First-principles data

Q: What does RPBE on r²SCAN geometries give for Hf on Pt's site at the top of the slip by 1/6[11-2] on (111) in Pt (space group Fm-3m) (remark: not checked against measurements)?
A: The E_seg at the site nearest the fault plane, negative for binding is -0.098 eV and the segregation energy at the lowest-energy site near the fault (negative = bound) is -0.122 eV.

Task: estimate the r²SCAN molecular dynamics result for the recoil ejection of TiH from the surface of H/TiN(100) at a coverage of 1.4 atoms/nm² on the initially bare surface (outward momentum normal to the surface imparted to the entire TiH moiety, attached via 5 Ti–N bonds with its Ti lying 1.75 Å beneath the topmost atom, 0.71 nm² simulation cell, 0 K) (remark: not checked against measurements).
Answer: estimated residual outward kinetic energy of TiH after escape, for a recoil energy of 8.95 eV 0.08 eV, estimated residual outward kinetic energy of TiH after escape, for a recoil energy of 9.442 eV 0.58 eV and estimated residual outward kinetic energy of TiH after escape, for a recoil energy of 12.24 eV 3.30 eV

Task: estimate the DD-RSH-CAM result for an Ag-for-Zr substitution in HZO (space group P21) (atomically ordered alloy).
Answer: nearest-neighbour Ag–O distance, charge state -3 2.21 angstrom and Δr(Ag) from the lattice site, q = -3 0.10 angstrom

Task: estimate the ωB97X-D3(BJ) result for gaseous LaCl2(NEt2)⁺ (doublet, cation of: dichloro(diethylamido)lanthanum).
Answer: Hirshfeld charge of the lanthanum atom 0.96 e, net charge on each Cl atom from Hirshfeld population analysis -0.26 e, Hirshfeld charge on the NEt2 ligand 0.56 e, Hirshfeld ρs(La) 0.03, Hirshfeld atomic spin population of each Cl 0.01 and Hirshfeld spin population on the NEt2 ligand 0.96

Q: What does r²SCAN+rVV10 give for a C atom (bonded to O and Co) of intact adsorbed CoCp(CO)2 on bare Pnma-NiSi(010) (shortest cell edge along b) (surface concentration Γ = 0.89 nm⁻²) (remark: the thin slab distorts; the surface is metastable, as it has a lower form; partly dissociated, with a bond stretched by over 18%)?
A: The bond distance R(C–O) is 1.15 angstrom, the bond distance R(C–Co) is 1.72 angstrom and the height along the surface normal, measured from the adsorbate-free slab's topmost heavy atom is 2.3 angstrom.

Q: What does PBEsol give for wurtzite-type Zn0.67Mg0.33O containing 8.33 at.% substitutional selenium on an anion basis (zero stress, one Zn32Mg16O44Se4 SQS supercell, best unconstrained minimum-energy path found for switching 48 f.u.) (remark: not checked against measurements)?
A: The polarisation switching barrier is 47.1 meV per formula unit.

Q: What does PBEsol on r²SCAN+rVV10 geometries give for a ferroelectric o-phase (Pca21) Hf0.5Zr0.5O2 (001) layer between two grounded Mo (110) contacts (8 cation planes thick, ordered alloy, bcc Mo strained to fit the film, abrupt single-domain model, polarization counted from cubic fluorite, with 1 O removed for each outermost cation at its top interface, at the top electrode) (remark: the same calculation in r2SCAN+rVV10 missed its lab check; includes any change in the interface's bonding)?
A: The ferroelectric modulation of the electron barrier height (polarisation away from minus towards the electrode) is 0.73 eV.

Q: What does harmonic transition-state theory on r²SCAN+rVV10//rev-vdW-DF2 give for the reaction Mo((CH3)3CN)2(N(CH3)2)2* → Mo((CH3)3CN)(N(CH3)2)2* + (CH3)3CN* on Mo(321) precovered with 5.4 Si per nm² (1.67 nm² cell) (remark: the same calculation in rev-vdW-DF2 missed its lab check on clean surfaces' barriers; may be too fast, as any rise to the separated fragments isn't counted)?
A: The log10 of the forward rate constant in s⁻¹ at 200 °C is 4.3, the log10 of the forward rate constant in s⁻¹ at 300 °C is 5.9, the log10 of the forward rate constant in s⁻¹ at 400 °C is 7.1 and the log₁₀ of the surface reaction probability per collision from the gas phase at 300 °C is 0.0.

Q: What does r²SCAN ΔSCF on r²SCAN+rVV10 geometries give for a C atom (bonded to H and 2 O, and to O of the surface) of intact adsorbed HCOOH on hydroxylated hexagonal La2O3(0001), with 10.0 OH per nm² (coverage 0.83 per nm²) (remark: its lab check passed, but had no case like this; one of several forms of this termination; the surface is metastable, as it has a lower form; at best metastable, as a reacted form is lower; a bond of the surface opens; a little less sure, as it converged slowly)?
A: The BE(C 1s) relative to E_vac of the surface prior to adsorption (single-line experimental calibration) is 292.70 eV.

Q: What does LAK on r²SCAN geometries give for an O atom (bonded to 1 In and 2 Ga; 2.78 Å from the defect) at an O vacancy holding two H (charge 0; as two H on metals; the missing O was bonded to 1 In, 1 Ga and 1 Zn; nearest metals Ga at 1.8 Å, Zn at 1.9 Å, In at 2.2 Å, Ga at 3.2 Å and Ga at 3.5 Å) in In-Ga-Zn oxide (amorphous, 3:2:1 metal atomic ratio) (remark: such values missed their lab check; a learned potential made the glass)?
A: The nuclear quadrupole coupling constant C_Q of ¹⁷O is 5.57 MHz.

Task: estimate the ωB97X-D3(BJ) result for the complex of WH4Cl2 with BH2Cl formed when WH3Cl3 and BH3 exchange ligands in the gas phase (in the singlet electronic state).
Answer: entropy change from the isolated reactants at 298 K and 1 bar -142.4 J/(mol K), length of the additional W-B bond between the two reactants 2.22 angstrom, W–B Mayer BO (additional inter-reactant bond) 0.47, length of the additional W-H bond between the two reactants 1.90 angstrom, W–H Mayer BO (additional inter-reactant bond) 0.34 and Hirshfeld charge of the first reactant fragment -0.01 e

Task: estimate the CCSD(T)//ωB97X-D3(BJ) result for the gas-phase dissociative ionization e⁻ + Mn(NH2)(CO)3 → Mn(NH2)(CO)2 + CO⁺ + 2 e⁻ (remark: not checked against measurements; some of this molecule's thresholds have a large triples correction; a ground state's spin is unsure).
Answer: reaction threshold energy from thermochemistry at 0 K 15.57 eV

Task: estimate the PBE0-D3(BJ)/SMD//B3LYP-D4 result for the aqueous cleavage of the Si-Si bond of SiF-Si at a corner of a ten-atom cage cut from silicon and capped with H, as on a (111) face (a cluster model of silicon) by acid hydrolysis with H3O⁺ (3 further explicit waters, etchant at 1 mol/L, an alternative to the lowest path found, direct path with no adduct) (remark: this method missed its lab check; a structure keeps a stray imaginary mode; probably too high, as the hydronium must stay beside the bond).
Answer: largest free energy barrier at 25 °C measured from the reactants or any preceding minimum 167.1 kJ mol⁻¹

Task: estimate the r²SCAN+rVV10 result for cation-codoped polar orthorhombic Hf0.5Zr0.5O2 containing La (12.5% of cation sites) and W (6.25% of cation sites) (zero stress, single Hf13Zr13La4W2O64 SQS, homogeneous polarization switching via the tetragonal phase) (remark: not checked against measurements).
Answer: polarisation switching barrier 11.2 meV per formula unit, ΔE between final and initial polarization states, E_final − E_initial, with dopants kept on their original sites -4.6 meV per formula unit and Psp (half the switching charge along c) 40.1 μC/cm²

Task: estimate the r2SCAN result for Zn on Ga's site next to interstitial H in zinc-blende GaP (space group F-43m) (charge 0).
Answer: Bader charge of one P atom 2.4 Å from the defect center -0.07 e, average partial charge from Bader analysis of 3 phosphorus atoms 2.6 Å away from the defect center -0.81 e, average partial charge from Bader analysis of 3 gallium atoms 3.7 Å away from the defect center 0.80 e, average partial charge from Bader analysis of 4 gallium atoms 3.9 Å away from the defect center 0.80 e and average partial charge from Bader analysis of 3 gallium atoms 4.2 Å away from the defect center 0.79 e

Q: What does G0W0@ωB97X-D3(BJ)//ωB97X-D3(BJ) give for gaseous TiF(OH) (name: fluoro(hydroxo)titanium) (remark: not checked against measurements)?
A: The ionisation energy of occupied level 7, counted from the highest, degenerate levels grouped is 30.1 eV and the ionisation energy of occupied level 8, counted from the highest, degenerate levels grouped is 34.6 eV.

Q: What does G0W0@ωB97X-D3(BJ)//ωB97X-D3(BJ) give for gaseous CH2FCN (name: fluoroacetonitrile)?
A: The ionisation energy of occupied level 1, counted from the highest, degenerate levels grouped is 13.1 eV, the ionisation energy of occupied level 2, counted from the highest, degenerate levels grouped is 13.4 eV, the ionisation energy of occupied level 3, counted from the highest, degenerate levels grouped is 13.9 eV, the ionisation energy of occupied level 4, counted from the highest, degenerate levels grouped is 14.9 eV, the ionisation energy of occupied level 5, counted from the highest, degenerate levels grouped is 15.3 eV and the ionisation energy of occupied level 6, counted from the highest, degenerate levels grouped is 18.7 eV.

Q: What does r2SCAN give for interstitial carbon close to the interface of Al2O3 with the (0001) face of 4H-SiC (d = 4.0 Å into a-Al2O3, interface 2 (4H-SiC C face, (000-1)), 1Al+2O bonded at charge +2, 5Al bonded at charge -4) (remark: one site in one model; includes a wider rearrangement of the stack; not converged with the cell's size; the same calculation in HSE06 missed its lab check)?
A: The Fermi level above the 4H-SiC VBM at which charge states +2 and 0 have equal formation energy is 0.35 eV.

Q: What does DD-r²SCAN give for an Au-for-Cd substitution in zincblende cadmium telluride (N↑ − N↓ equivalent to 1 μB at q = 0 and 0 μB at q = -1) (remark: such values missed their lab check)?
A: The ΔE_rel at q = 0, initial geometry q = -1 is 0.13 eV, the Huang–Rhys factor S for relaxation in charge state 0 from the geometry of charge state -1 is 15, the effective phonon frequency ħΩ for charge state 0 in the 0/-1 configuration coordinate diagram is 7 meV, the ΔE_rel at q = -1, initial geometry q = 0 is 0.15 eV, the Huang–Rhys factor S for relaxation in charge state -1 from the geometry of charge state 0 is 17 and the effective phonon frequency ħΩ for charge state -1 in the 0/-1 configuration coordinate diagram is 8 meV.

Q: What does r2SCAN give for vanadium (V, which isn't a vacancy) on Si's site next to interstitial F in 4H-SiC (space group P63mc) (4H polytype, charge 0, on the Si site with 4 C at 1.89 to 1.90 Å) (remark: such values missed their lab check)?
A: The C 1s BE(defective) − BE(pristine), initial state only, 2-atom mean for the lower-valued of 2 kinds of site at 1.9 Å from the defect centre is 0.01 eV, the C 1s BE shift vs. defect-free bulk in the initial-state approximation (single atom 1.9 Å from the defect centre, higher-valued of 2 environments at this distance) is 0.31 eV, the Si 2p ΔBE (initial state, defective minus perfect crystal, 2-atom average at 2.4 Å from the defect center) is 0.24 eV, the Si 2p ΔBE (initial state, defective minus perfect crystal, 2-atom average at 2.7 Å from the defect center) is 0.16 eV, the initial-state C 1s core-level binding energy shift relative to pristine bulk for an atom 2.9 Å from the defect center (3rd highest value among 3 inequivalent site types at that distance) is -0.39 eV and the mean initial-state C 1s binding energy shift from the pristine crystal for 2 atoms at 2.9 Å from the defect centre, 2nd highest in value of 3 inequivalent sets there is -0.14 eV.

Q: What does r²SCAN+rVV10 give for the band of the bend of CH bonded to three Si (2 modes per cell) at the reacting site before the step Cl* + H* → HCl(g) (at the two atoms of one dimer (Si-Cl and C-H)) on otherwise clean Si(001)-2×1 (2.4 nm² cell)?
A: The intensity-weighted mean harmonic frequency is 960 1/cm and the harmonic frequency ω of the deuterated analog (D for H) is 737 1/cm.

Task: estimate the r²SCAN molecular dynamics result for a PKA on the W sublattice of tungsten disulphide (2H phase, S coordination 6, 150 atoms, 0 K, r2SCAN+rVV10 a and c, recoil ~3° from the direction opposite one bond, 42° from the nearest bond, polar angle 47° from c, impact parameter 1.3 Å relative to the S atom 3.8 Å ahead).
Answer: maximum kinetic energy of any atom other than the PKA at a recoil energy of 6.91 eV 0.8 eV, maximum kinetic energy of any atom other than the PKA at a recoil energy of 11.9 eV 2.2 eV, maximum kinetic energy of any atom other than the PKA at a recoil energy of 14.3 eV 2.0 eV, maximum kinetic energy of any atom other than the PKA at a recoil energy of 17.2 eV 2.8 eV, maximum kinetic energy of any atom other than the PKA at a recoil energy of 18.8 eV 2.6 eV and maximum kinetic energy of any atom other than the PKA at a recoil energy of 20.6 eV 2.3 eV

Task: estimate the r²SCAN+rVV10//rev-vdW-DF2 result for the elementary step IrO(acac)* → O* + Ir(acac)* over Ir(100) (acac: acetylacetonate) (remark: this method puts whole depositions too far uphill).
Answer: ΔE of reaction with adsorbates at infinite separation -0.27 eV

Task: estimate the r2SCAN result for a Ga atom (bonded to 4 O; 3.64 Å from the defect) at an O vacancy holding one H (charge +1; as H on metal; the missing O was bonded to 3 Ga; nearest metals Ga at 1.9 Å, Ga at 2.2 Å, Ga at 2.2 Å, Ga at 3.2 Å and Ga at 3.4 Å) in amorphous Ga2O3 (remark: such values missed their lab check; a learned potential made the glass).
Answer: C_Q (e²qQ/h) of ⁷¹Ga -17.6 MHz and asymmetry parameter η of the electric field gradient tensor 0.52

Task: estimate the r²SCAN with a full core hole result for the O atom (of those within 4 Å) whose 1s level changes most at an O vacancy (charge +2) in amorphous In-Zn oxide (In:Zn = 1:5) (remark: such values missed their lab check; a learned potential made the glass; some sites aren't minima in HSE06; some sites include a lasting rearrangement of the glass).
Answer: centroid of the O K-edge X-ray absorption spectrum from 528 to 548 eV, broadened by 1 eV, aligned to the experimental peak of ZnO and averaged over the 11 O sites coordinated by 1 In and 3 Zn 538.50 eV, O K-edge XAS centroid (528–548 eV, 1 eV broadening, calibrated to the measured ZnO peak, averaged over the 9 O sites bonded to 4 Zn) 538.61 eV, avg. O K-edge XAS ΔE_onset (25 sites, ref. same atom without defect) -0.13 eV, chemical shift of the O K absorption edge onset relative to the same atom with no defect (bottom of the range over 25 sites) -1.79 eV, displacement of the oxygen K-edge absorption threshold energy from the same atom's defect-free value, maximum over 25 sites 0.48 eV and SD (1σ) of the shift in O K-edge XANES onset energy over 25 sites 0.44 eV

Q: What does HSE06 give for S on O's site next to Si on Hf's site in monoclinic HfO2 (space group P21/c) (charge +1, spin 1/2, on the O site with 4 Hf at a mean 2.20 Å, about C1 symmetry, nucleus: O with 3 Hf at 2.12 to 2.19 Å and 1 S at 2.35 Å, 2.35 Å from the atom with the most spin) (remark: this charge is never the stable one)?
A: The PAW-sphere p spin population of the atom is 0.309 electrons.

Task: estimate the r²SCAN+rVV10//rev-vdW-DF2 result for scission of surface-bound CHC(C)NCCHN into surface-bound CHC(C)N and CCHN on the Co/Si termination of CoSi2(110) (remark: not checked against measurements).
Answer: ΔE of reaction with adsorbates at infinite separation -1.14 eV

Task: estimate the HSE06 result for As on C's site next to Be on C's site in C (space group Fd-3m) (charge 0, spin 1/2, about C3v symmetry, nucleus: C with 3 C at 1.52 Å and 1 As at 1.80 Å, 1.8 Å from the atom with the most spin, mean of 3 alike).
Answer: ¹³C isotropic hyperfine parameter a_iso 7.24 MHz, b(¹³C) (where A∥ = a + 2b) 2.82 MHz, net spin within the atom's Voronoi cell 0.021 electrons, integrated s spin density inside the atomic PAW sphere 0.001 electrons and PAW-sphere p spin population of the atom 0.010 electrons

Task: estimate the PBE0-D3(BJ)//ωB97X-D3(BJ) result for the gas-phase dissociative electron attachment e⁻ + SbCl2(OtBu) → SbCl(OtBu) + Cl⁻ (remark: not checked against measurements).
Answer: reaction threshold energy from thermochemistry at 0 K -0.03 eV

Q: What does HSE06 give for a C–Li defect pair (C_Si–Li_i) in α-quartz silicon dioxide (space group P3221) (charge 0, spin 1/2, about C1 symmetry, nucleus: O with 1 C at 1.35 Å and 1 Si at 1.64 Å, 1.35 Å from the atom with the most spin)?
A: The isotropic ¹⁷O hyperfine constant A_iso is -7.87 MHz, the ¹⁷O anisotropic HFCC A_aniso (A∥ = A_iso + 2A_aniso) is -18.3 MHz, the ¹⁷O NQCC is -9.44 MHz, the ηQ is 0.39, the net spin within the atom's Voronoi cell is 0.093 electrons and the integrated s spin density inside the atomic PAW sphere is 0.001 electrons.

Q: What does r2SCAN give for Sn_Ir at the Σ5 (310)[001] STGB of CsCl-type IrAl (most compressed Ir substitutional site, solute coverage 1/0.85 nm⁻²) (remark: not checked against measurements)?
A: The E_seg relative to a substitutional site in bulk IrAl (negative if bound) is -0.79 eV.

Task: estimate the r²SCAN+rVV10//rev-vdW-DF2 result for the fragmentation of surface-bound Ni(cyclo[CCHCHCHCH])(CH2CHCH2) into Ni(CH2CHCH2) and cyclo[CCHCHCHCH] adsorbates on aluminum-terminated Ni2Al3(10-11) (remark: the same calculation in rev-vdW-DF2 missed its lab check; an adsorbate's ring lies on the surface, and has nearly left its metal).
Answer: activation energy (Ea) relative to the adsorbed reactant state 0.52 eV